Simulation summary

TaAlSi in Cmcm was studied in GGA-PBEsol, where its net spin moment equals 0.00 μ_B/atom.
Within r²SCAN, MgPtBi in F-43m is found to have a net spin moment of 0.00 μ_B/atom.
Within r²SCAN, Ni3Sn4 in C2/m is found to have a net spin moment of 0.00 μ_B/atom.
YBiAl₂O₆ in Pmn2₁ was studied in r²SCAN, where its net spin moment equals 0.00 μ_B/atom.
Within r²SCAN, Na₂CrO₂ in P-3m1 is found to have a net spin moment of 0.00 μ_B/atom.
HgSiSe₃ in C222₁ was studied in r²SCAN, where its net spin moment equals 0.00 μ_B/atom.
Within r²SCAN, CuFe₂S₃ in Cmc2₁ is found to have a net spin moment of 0.00 μ_B/atom.
SrScHf4Pt4Cu2Sn5Sb in P3m1 was studied in r²SCAN, where its net spin moment equals 0.00 μ_B/atom.
Within r²SCAN, Rb₃Ba₄AgHf₄Nb₄O₂₄ in P-43m is found to have a net spin moment of 0.00 μ_B/atom.
Within GGA-PBEsol, Li₂Ir in P6/mmm is found to have a net spin moment of 0.00 μ_B/atom.
Within r2SCAN+rVV10, MoTeSe in Pnma is found to have a net spin moment of 0.00 μ_B/atom.
Within r2SCAN+U, LuV(BO₃)₂ in R-3 (remark: the magnetic order is undecided) is found to have a net spin moment of 0.20 μ_B/atom.
Within GGA-PBEsol, CsHo₂Te₃ in R3m (remark: 4f moments left out) is found to have a net spin moment of 0.00 μ_B/atom.
Within r²SCAN, WRu₃ in P-6m2 is found to have a net spin moment of 0.00 μ_B/atom.
Within r²SCAN, NbMo₂Al in Ama2 is found to have a net spin moment of 0.00 μ_B/atom.
Within r2SCAN+U, Co₂(TeO₃)F₂ in Pnma is found to have a net spin moment of 0.00 μ_B/atom.